rock-salt ScAs in Fm-3m, reaction: uptake_N2
functional: the RPA on a reaction (on r²SCAN's orbitals)
energy given off on taking up N2 by the RPA: 2.48 eV per molecule